DFT results

Task: estimate the HSE06-D3//r²SCAN+rVV10 result for SiH(NMe2)3 adsorbed on α-cristobalite SiO2(101) with 4.9 single silanols per nm² (coverage 0.61 per nm², intact) (remark: the same calculation in r2SCAN+rVV10 missed its lab check).
Answer: adsorption energy (negative if bound) -0.99 eV

Task: estimate the rev-vdW-DF2 result for Ru(EtCp)(dmpd) adsorbed on Ru(10-15) (dmpd: 2,4-dimethylpentadienyl) (remark: this method missed its lab check).
Answer: adsorption energy (negative if bound) -4.12 eV and formation energy (against Ru(s), CH4(g) and H2(g)) 10.01 eV

Q: What does rev-vdW-DF2 give for clean TiN(100) with adsorbed CF₃COOH (coverage 0.86 per nm², intact) (remark: the same calculation in r2SCAN+rVV10 missed its lab check; at best metastable, as a reacted form is lower in r2SCAN+rVV10)?
A: The adsorption energy (negative if bound) is -1.47 eV.

Task: estimate the rev-vdW-DF2//r²SCAN+rVV10 result for iPrOH adsorbed on bare Cu2O(111) (coverage 0.81 per nm², intact).
Answer: adsorption energy (negative if bound) -1.23 eV

Q: What does vdW-DF2 give for hexafluoroacetylacetone (enol) adsorbed on bare Rh(111) (coverage 1.01 per nm², intact) (remark: the same calculation in r2SCAN+rVV10 missed its lab check)?
A: The adsorption energy (negative if bound) is -0.83 eV.

Q: What does r²SCAN+rVV10 give for C₂H₆ adsorbed at the fluorinated (0001) face of α-Al₂O₃, 15.3 bridging F per square nanometre (coverage 0.73 per nm², intact) (remark: not checked against measurements)?
A: The adsorption energy (negative if bound) is -0.17 eV.

Q: What does RPBE-D3//r²SCAN+rVV10 give for atomic O adsorbed on fluorinated anatase TiO2(101), with 5.2 terminal F and 5.2 bridging F per nm² (coverage 0.86 per nm²) (remark: not checked against measurements)?
A: The adsorption energy (negative if bound) is -1.46 eV and the adsorption energy (against half a free O2 molecule) is 1.43 eV.

Task: estimate the RPBE-D3//r²SCAN+rVV10 result for C₂H₄ adsorbed on the hydroxylated monoclinic ZrO₂ (1̄11) surface (4.5 bridging OH/nm²) (coverage 0.75 per nm², intact) (remark: not checked against measurements).
Answer: adsorption energy (negative if bound) -0.50 eV

Task: estimate the RPA+rSE@PBEsol//r²SCAN+rVV10 result for acetylacetone (enol) adsorbed on Si(100)-(2×1), with one OH and one H on each dimer, and every OH on the same side of the row (coverage 0.85 per nm², intact) (remark: not checked against measurements; at best metastable, as a reacted form is lower in r2SCAN+rVV10).
Answer: adsorption energy (negative if bound) -0.71 eV

Q: What does rev-vdW-DF2//r²SCAN+rVV10 give for Hf(NMe2)4 adsorbed on a free monolayer of MoS2 (coverage 0.72 per nm², intact) (remark: not checked against measurements)?
A: The adsorption energy (negative if bound) is -0.67 eV.

Q: What does optB88-vdW give for acetic acid adsorbed on bare C54-TiSi2(001) (coverage 0.64 per nm², intact) (remark: not checked against measurements; the thin slab distorts; the surface is metastable, as it has a lower form)?
A: The adsorption energy (negative if bound) is -2.10 eV.

Task: estimate the r²SCAN+rVV10 result for SiCl₄ on the bare nickel (111) surface (coverage 1.20 per nm², intact) (remark: this method missed its lab check; at best metastable, as a reacted form is lower in r2SCAN+rVV10).
Answer: adsorption energy (negative if bound) -0.57 eV

Q: What does ωB97M-V//r²SCAN+rVV10 give for NH₃ on fluorinated cubic bixbyite In₂O₃(111) at 10.1 F nm⁻² (coverage 0.56 per nm², intact) (remark: not checked against measurements; one of several forms of this termination; a bond of the surface opens)?
A: The adsorption energy (negative if bound) is -1.82 eV.

Q: What does r²SCAN+rVV10 give for EtSH adsorbed on β-Si3N4(0001) with 6.0 F and 6.0 NH per nm² (coverage 0.67 per nm², intact) (remark: not checked against measurements)?
A: The adsorption energy (negative if bound) is -0.47 eV.

Task: estimate the rev-vdW-DF2//r²SCAN+rVV10 result for Ta(NtBu)(NEt2)3 adsorbed on bare Ge(100), with buckled dimers (p(2×2)) (coverage 0.39 per nm², intact) (remark: the same calculation in r2SCAN+rVV10 missed its lab check).
Answer: adsorption energy (negative if bound) -1.44 eV

Q: What does RPBE//rev-vdW-DF2 give for Rh(acac)3 adsorbed on Al/Rh-terminated RhAl(110) (acac: acetylacetonate) (remark: the same calculation in rev-vdW-DF2 missed its lab check)?
A: The adsorption energy (negative if bound) is 1.57 eV and the formation energy (against Rh(s), CH4(g), H2O(g) and H2(g)) is 21.23 eV.

Task: estimate the r²SCAN+rVV10//rev-vdW-DF2 result for the Si₂Cl₆ adsorbate on the Co/Si-terminated CoSi₂(110) facet (remark: the same calculation in rev-vdW-DF2 missed its lab check).
Answer: adsorption energy (negative if bound) -0.68 eV and formation energy (against HCl(g), SiH4(g) and H2(g)) -5.60 eV

Task: estimate the RPBE-D3//r²SCAN+rVV10 result for HNMe2 adsorbed on Si0.5Ge0.5(100)-(2×1), with one Cl on each dimer atom (coverage 0.82 per nm², intact) (remark: not checked against measurements; one random arrangement of the alloy; a bond of the surface opens).
Answer: adsorption energy (negative if bound) -0.31 eV

Task: estimate the RPBE//rev-vdW-DF2 result for HCOOH* on F-precovered Ir(111), 11.6 F nm⁻² (1.03 nm² cell) (remark: the same calculation in rev-vdW-DF2 missed its lab check on clean surfaces).
Answer: adsorption energy (negative if bound) -0.80 eV and change in adsorption energy from the clean surface (positive if weaker) -0.75 eV

Task: estimate the ωB97M-V//r²SCAN+rVV10 result for O2 adsorbed on bare α-MoO3(010) (coverage 0.77 per nm², intact) (remark: not checked against measurements).
Answer: adsorption energy (negative if bound) -0.12 eV

Task: estimate the rev-vdW-DF2//r²SCAN+rVV10 result for CF₂ adsorbed on a bare amorphous InGaZnO₄ slab (coverage 0.86 per nm², intact) (remark: not checked against measurements; one small patch, and a learned potential made the glass; at best metastable, as a reacted form is lower in r2SCAN+rVV10; a bond of the surface opens).
Answer: adsorption energy (negative if bound) -2.79 eV

Q: What does HSE06-D3//r²SCAN+rVV10 give for CF₂ on the bare (101̄0) surface of wurtzite ZnO (coverage 0.75 per nm², intact) (remark: not checked against measurements; a bond of the surface opens)?
A: The adsorption energy (negative if bound) is -2.36 eV.

Task: estimate the rev-vdW-DF2//r²SCAN+rVV10 result for the TaCl₅/m-HfO₂(1̄11) adsorption system, fluorinated surface with 18.3 fluorine atoms/nm² (coverage 0.76 per nm², intact) (remark: not checked against measurements; partly dissociated, with a bond stretched by over 18%; the surface is metastable, as it has a lower form; a bond of the surface opens).
Answer: adsorption energy (negative if bound) -1.01 eV

Q: What does rev-vdW-DF2//r²SCAN+rVV10 give for O₂/bixbyite-Y₂O₃(111) (clean surface) (coverage 0.52 per nm², intact) (remark: not checked against measurements)?
A: The adsorption energy (negative if bound) is -0.35 eV.

Task: estimate the RPBE//rev-vdW-DF2 result for AlI₃_ad on the NiAl(110) facet terminated by both Al and Ni in the presence of 12.8 preadsorbed aluminum atoms per nm² (0.94 nm² cell) (remark: the same calculation in rev-vdW-DF2 missed its lab check on clean surfaces).
Answer: adsorption energy (negative if bound) -0.93 eV

Q: What does optB88-vdW//rev-vdW-DF2 give for Ta(CH3)3Cl2 adsorbed on Al-terminated Al3Ta(110) (remark: the same calculation in rev-vdW-DF2 missed its lab check; an adsorbed state has a lower form, perhaps behind a barrier)?
A: The adsorption energy (negative if bound) is -0.66 eV and the formation energy (against Ta(s), CH4(g), HCl(g) and H2(g)) is -0.05 eV.

Q: What does vdW-DF2 give for tris(N,N'-diisopropylformamidinato)yttrium adsorbed on bare Cu(111) (coverage 0.67 per nm², intact) (remark: the same calculation in r2SCAN+rVV10 missed its lab check)?
A: The adsorption energy (negative if bound) is -0.96 eV.

Task: estimate the r²SCAN+rVV10//rev-vdW-DF2 result for adsorbed Al(N(CH₃)₂)Br₂ on the mixed Al–Sc-terminated (111) facet of Al₃Sc (remark: the same calculation in rev-vdW-DF2 missed its lab check).
Answer: adsorption energy (negative if bound) -2.16 eV and formation energy (against Al(s), HBr(g), CH4(g), NH3(g) and H2(g)) -2.53 eV

Q: What does optB88-vdW//rev-vdW-DF2 give for Mo(C₆H₆)₂ adsorbed on the Mo(321) surface (remark: the same calculation in rev-vdW-DF2 missed its lab check)?
A: The adsorption energy (negative if bound) is -4.57 eV and the formation energy (against Mo(s), CH4(g) and H2(g)) is 9.59 eV.

Q: What does vdW-DF2 give for TiCl₄ on the bare cobalt (0001) surface (coverage 1.19 per nm², intact) (remark: the same calculation in r2SCAN+rVV10 missed its lab check)?
A: The adsorption energy (negative if bound) is -1.04 eV.

Task: estimate the r²SCAN+rVV10//rev-vdW-DF2 result for SiCl3I adsorbed on Si-terminated hexagonal MoSi2(10-11) (remark: the same calculation in rev-vdW-DF2 missed its lab check).
Answer: adsorption energy (negative if bound) -0.55 eV and formation energy (against HCl(g), SiH4(g), HI(g) and H2(g)) -3.69 eV

Q: What does r²SCAN+rVV10 give for NO on 4H-SiC(0001) terminated by one OH group per surface Si atom (coverage 1.02 per nm², intact) (remark: not checked against measurements; an idealized termination)?
A: The adsorption energy (negative if bound) is -0.17 eV.